First-principles data

## Rb₃Bi₂Br₃Cl₆ (space group P321)
r2SCAN+rVV10 results
absolute value of eQV_zz/h at the bromine nucleus: 159 MHz
highest-frequency Br NQR line: 79.7 MHz
Cl-site Vzz: 11.3 ×10²¹ V/m²
EFG asymmetry parameter η at the Cl site: 0.07
absolute value of eQV_zz/h at the chlorine nucleus: 22.3 MHz
highest-frequency Cl NQR line: 11.2 MHz

## ScInSnF₆ (space group P3m1)
r2SCAN+rVV10 results
absolute value of eQV_zz/h at the indium nucleus: 139 MHz
highest-frequency In NQR line: 23.1 MHz
Sn-site Vzz: -20.0 ×10²¹ V/m²
EFG asymmetry parameter η at the Sn site: 0.00

## TiPt₉Zn₂ (space group P4/mmm)
r²SCAN results
absolute value of eQV_zz/h at the zinc nucleus: 1.18 MHz
highest-frequency Zn NQR line: 0.355 MHz

## BaSr₂WN₄ (space group Pmn2₁)
r²SCAN results
absolute value of eQV_zz/h at the strontium nucleus: 28.7 MHz
highest-frequency Sr NQR line: 4.77 MHz
W-site Vzz: 14.6 ×10²¹ V/m²
EFG asymmetry parameter η at the W site: 0.33